r2SCAN+rVV10//rev-vdW-DF2 predicts that the reaction WH2Cp2(g) + 5 N2H4(g) → W(s) + 10 HCN(g) + 11 H2(g) (remark: this method missed its lab check, putting depositions too far uphill) has an electronic energy of reaction of 12.00 eV, a ΔG at 200 °C with each gas at 1 bar of -1.06 eV, a ΔG at 300 °C with each gas at 1 bar of -3.18 eV and a ΔG at 400 °C with each gas at 1 bar of -5.34 eV. optB88-vdW//rev-vdW-DF2 gives the reaction CoCp2(g) + 2 SiH4(g) → CoSi2(s) + 2 CpH(g) + 3 H2(g) (remark: this method missed its lab check, putting depositions too far uphill) an electronic energy of reaction of -1.87 eV, a ΔG at 200 °C with each gas at 1 bar of -2.86 eV, a ΔG at 300 °C with each gas at 1 bar of -3.08 eV and a ΔG at 400 °C with each gas at 1 bar of -3.29 eV. r2SCAN+rVV10//rev-vdW-DF2 gives the reaction Ti(N(CH3)2)2Cl2(g) + NH3(g) → TiN(s) + 3/2 HN(CH3)2(g) + 1/2 CH3NCH2(g) + 2 HCl(g) (remark: this method missed its lab check, putting depositions too far uphill) an electronic energy of reaction of 1.53 eV, a ΔG at 200 °C with each gas at 1 bar of 0.12 eV, a ΔG at 300 °C with each gas at 1 bar of -0.11 eV and a ΔG at 400 °C with each gas at 1 bar of -0.35 eV. RPBE//rev-vdW-DF2 predicts that the balanced reaction MoCl4(g) + 10/3 SiH3N(CH3)2(g) → MoSi2(s) + 4/3 SiCl3N(CH3)2(g) + 2 CH3NCH2(g) + 6 H2(g) (remark: this method missed its lab check, putting depositions too far uphill) has an electronic energy of reaction of -1.42 eV, a ΔG at 200 °C with each gas at 1 bar of -4.37 eV, a ΔG at 300 °C with each gas at 1 bar of -4.88 eV and a ΔG at 400 °C with each gas at 1 bar of -5.41 eV. optB88-vdW//rev-vdW-DF2 gives the reaction Ni(CH2CHCH2)Cp(g) + 7/2 AlH3(N(CH3)3)(g) → NiAl3(s) + 1/2 AlCp(g) + 1/2 CpH(g) + 7/2 N(CH3)3(g) + C2H4(g) + 7/2 H2(g) + CH4(g) (remark: this method missed its lab check, putting depositions too far uphill) an electronic energy of reaction of -2.14 eV, a ΔG at 200 °C with each gas at 1 bar of -5.38 eV, a ΔG at 300 °C with each gas at 1 bar of -6.06 eV and a ΔG at 400 °C with each gas at 1 bar of -6.73 eV. r2SCAN+rVV10//rev-vdW-DF2 gives the reaction 5 MoO2Cl2(g) + 11 Si2Cl6(g) + 10 H2(g) → Mo5Si3(s) + 19 SiCl4(g) + 10 H2O(g) (remark: this method missed its lab check, putting depositions too far uphill) an electronic energy of reaction of -11.28 eV, a ΔG at 200 °C with each gas at 1 bar of -11.14 eV, a ΔG at 300 °C with each gas at 1 bar of -11.40 eV and a ΔG at 400 °C with each gas at 1 bar of -11.61 eV. rev-vdW-DF2 gives the reaction Ir(EtCp)(cod)(g) + 26/5 N2H4(g) → Ir(s) + 52/5 HCN(g) + 13/2 H2(g) + 23/5 CH4(g) (cod: 1,5-cyclooctadiene) (remark: this method missed its lab check, putting depositions too far uphill) an electronic energy of reaction of 8.14 eV, a ΔG at 200 °C with each gas at 1 bar of -5.41 eV, a ΔG at 300 °C with each gas at 1 bar of -7.69 eV and a ΔG at 400 °C with each gas at 1 bar of -9.99 eV. RPBE//rev-vdW-DF2 gives the reaction ZrI4(g) + 4 SiH2I2(g) → ZrSi2(s) + 2 SiI2(g) + 8 HI(g) (remark: this method missed its lab check, putting depositions too far uphill) an electronic energy of reaction of 8.02 eV, a ΔG at 200 °C with each gas at 1 bar of 4.57 eV, a ΔG at 300 °C with each gas at 1 bar of 3.94 eV and a ΔG at 400 °C with each gas at 1 bar of 3.31 eV. RPBE//rev-vdW-DF2 predicts that the reaction TiF4(g) + 11/4 Si3H8(g) → TiSi2(s) + 1/2 SiF2(g) + 3 SiH3F(g) + H2(g) + 11/4 SiH4(g) (remark: this method missed its lab check, putting depositions too far uphill) has an electronic energy of reaction of 0.19 eV, a ΔG at 200 °C with each gas at 1 bar of -1.51 eV, a ΔG at 300 °C with each gas at 1 bar of -1.83 eV and a ΔG at 400 °C with each gas at 1 bar of -2.14 eV. RPBE//rev-vdW-DF2 predicts that the reaction Ru(dmbd)(CO)3(g) + 2 CH3CH2OH(g) → Ru(s) + 2 CH3CHO(g) + 2 CH3CCH(g) + 3 HCHO(g) (dmbd: 2,3-dimethylbutadiene) (remark: this method missed its lab check, putting depositions too far uphill) has an electronic energy of reaction of 6.40 eV, a ΔG at 200 °C with each gas at 1 bar of 2.71 eV, a ΔG at 300 °C with each gas at 1 bar of 2.06 eV and a ΔG at 400 °C with each gas at 1 bar of 1.41 eV. optB88-vdW//rev-vdW-DF2 predicts that the reaction 2 Ni(CH2CHCH2)2(g) + 13/2 [AlH(CH3)2]2(g) → Ni2Al3(s) + 4 Al(CH2CHCH2)(CH3)2(g) + 6 Al(CH3)3(g) + 13/2 H2(g) (remark: this method missed its lab check, putting depositions too far uphill) has an electronic energy of reaction of 0.02 eV, a ΔG at 200 °C with each gas at 1 bar of -5.78 eV, a ΔG at 300 °C with each gas at 1 bar of -6.90 eV and a ΔG at 400 °C with each gas at 1 bar of -8.03 eV. RPBE//rev-vdW-DF2 gives the reaction Cu(acac)2(g) + 2 Al(CH3)3(g) → Cu(s) + 2 Al(acac)(CH3)2(g) + 2 CH3(g) (acac: acetylacetonate) (remark: this method missed its lab check, putting depositions too far uphill) an electronic energy of reaction of -1.30 eV, a ΔG at 200 °C with each gas at 1 bar of -1.88 eV, a ΔG at 300 °C with each gas at 1 bar of -1.97 eV and a ΔG at 400 °C with each gas at 1 bar of -2.07 eV.